First-principles data

Task: estimate the r²SCAN result for CaNb18O45 in C2/m.
Answer: shear modulus 57 GPa and modulus of elasticity 154 GPa

Q: What does r2SCAN+U give for Fe₁₇O₂₄ in Cm?
A: The bulk modulus K is 163 GPa.

Task: estimate the GGA-PBEsol result for the (201) surface of UTi in Pmma.
Answer: surface energy γ 2.41 J m-2

Q: What does r²SCAN give for AlN₃ in C2?
A: The mean atomic volume is 67.1 Å3/atom.

Q: What does r2SCAN with spin-orbit coupling give for Ca2PbSnTeSe3 in Pmmm?
A: The E_inv (r2SCAN, negative for inverted bands) is -0.58 eV.

Q: What does r2SCAN+U give for orthorhombic YCrO₃?
A: The crystal density is 5.73 g/cm^3 and the energy above the convex hull of competing phases is -59 meV atom⁻¹.
Experiment gives YCrO3 (Pnma) a density of 5.746 g/cm³ (perovskite, from unit-cell volume).

Task: estimate the r²SCAN result for LiFe₃Pd₄Al₈ in Pm-3m.
Answer: largest local moment 2.18 Bohr magnetons, magnetisation μ0M 0.08 T, modulus of the electron spin polarization P(EF) 13 % and ferromagnetic stabilization energy relative to the lowest competing magnetic order -74 meV per magnetic atom

Q: What does r²SCAN give for BaIrTe₃ in P2₁/c?
A: The calculated energy band gap is 0.00 eV.

Task: estimate the r²SCAN result for Ta₂Os₃In in P-3m1.
Answer: mean atomic volume 16.1 Å3/atom

Task: estimate the r²SCAN result for NaRuO₂F₂ in P-42₁m.
Answer: largest altermagnetic band splitting 0.52 eV, mean altermagnetic band splitting 0.159 eV and energy gain of the most stable altermagnetic configuration over the lowest non-altermagnetic one 0.0 meV per magnetic atom

Task: estimate the r2SCAN+rVV10 result for Ag₂NbO₃ in Pma2.
Answer: crystal density 6.81 g/cm^3, energy above the convex hull of competing phases 53 meV atom⁻¹, E_coh 5.32 eV per atom and DOS at the Fermi level 0.05 per eV per atom

Q: What does r2SCAN+U give for MnSnO₄ in I4₁md?
A: The current spin polarization along the optimal direction is 0.00 %, the largest altermagnetic band splitting is 0.00 eV, the mean altermagnetic band splitting is 0.000 eV and the energy gain of the most stable altermagnetic configuration over the lowest non-altermagnetic one is -2.9 meV per magnetic atom.